DFT results

SrAg2SiS4 [I222] by r2SCAN -> atomic volume 22.0 Å³/atom
KCuZrS3 [Cmcm] by r2SCAN -> mass per unit volume 3.71 g/cm3, energy relative to competing phases -73 meV atom⁻¹, cohesive energy (E_coh) 4.70 eV per atom
Li12Fe4NbO3(HPO4)3(PO4)4(OH) [P1] by r2SCAN+U -> atomic volume 9.8 Å³/atom
AgSb2Te3Cl [P21/m] by r2SCAN+rVV10 -> atomic volume 28.9 Å³/atom